{"compound": "gas-phase dissociative electron attachment e⁻ + SiMe2(NEtMe) → SiMe2⁻ + NEtMe", "method": "B2GP-PLYP-D3(BJ)//ωB97X-D3(BJ)", "remark": "not checked against measurements", "0 K thermochemical limit for the reaction [eV]": 2.53}
{"compound": "dissociative electron ionisation of an isolated CdS molecule (products: Cd, S⁺, 2 e⁻)", "method": "CCSD(T)//ωB97X-D3(BJ)", "remark": "not checked against measurements", "0 K thermochemical limit for the reaction [eV]": 11.24}
{"compound": "gas-phase ion-pair formation e⁻ + Zr(vinyl)(OMe)3 → Zr(vinyl)(OMe)2⁺ + OCH3⁻ + e⁻", "method": "r2SCAN-D4//ωB97X-D3(BJ)", "remark": "not checked against measurements", "0 K thermochemical limit for the reaction [eV]": 9.02}
{"compound": "gas-phase dissociative ionization e⁻ + PhEt → Ph⁺ + C2H5 + 2 e⁻", "system": "parent molecule: ethylbenzene", "method": "PBE0-D3(BJ)//ωB97X-D3(BJ)", "0 K thermochemical limit for the reaction [eV]": 12.45}
{"compound": "gas-phase EI fragmentation pathway SiF2I + e⁻ → SiFI + F⁺ + 2e⁻", "method": "r2SCAN-D4//ωB97X-D3(BJ)", "remark": "not checked against measurements", "0 K thermochemical limit for the reaction [eV]": 22.43}
{"compound": "electron-induced dipolar dissociation of gaseous SiCl(NCO) into SiCl⁺ and NCO⁻", "method": "CCSD(T)//ωB97X-D3(BJ)", "remark": "not checked against measurements", "0 K thermochemical limit for the reaction [eV]": 8.44}
{"compound": "gas-phase dissociative ionization e⁻ + HfCpF2 → HfF2⁺ + Cp + 2 e⁻", "method": "CCSD(T)//ωB97X-D3(BJ)", "remark": "not checked against measurements", "0 K thermochemical limit for the reaction [eV]": 12.05}
{"compound": "gas-phase EI fragmentation pathway GeH2FCl + e⁻ → GeH2Cl + F⁺ + 2e⁻", "method": "PBE0-D3(BJ)//ωB97X-D3(BJ)", "remark": "not checked against measurements", "0 K thermochemical limit for the reaction [eV]": 22.64}
{"compound": "gas-phase dissociative ionization e⁻ + Ge(allyl)Me3 → GeMe3⁺ + allyl + 2 e⁻", "method": "r2SCAN-D4//ωB97X-D3(BJ)", "remark": "not checked against measurements", "0 K thermochemical limit for the reaction [eV]": 8.83}
{"compound": "gas-phase EI fragmentation pathway SnFBr3 + e⁻ → SnFBr2 + Br⁺ + 2e⁻", "method": "PBE0-D3(BJ)//ωB97X-D3(BJ)", "remark": "not checked against measurements", "0 K thermochemical limit for the reaction [eV]": 14.69}
{"compound": "dissociative attachment (e + As(SH) → SH⁻ + As, gas phase)", "method": "CCSD(T)//ωB97X-D3(BJ)", "remark": "not checked against measurements", "0 K thermochemical limit for the reaction [eV]": 0.09}
{"compound": "the gas-phase dissociative ionization e⁻ + GeCl2(NMe2) → GeCl2 + NMe2⁺ + 2 e⁻", "method": "r2SCAN-D4//ωB97X-D3(BJ)", "remark": "not checked against measurements; a ground state's spin is unsure; the ion is taken intact, though it has a lower isomer", "0 K thermochemical limit for the reaction [eV]": 9.87}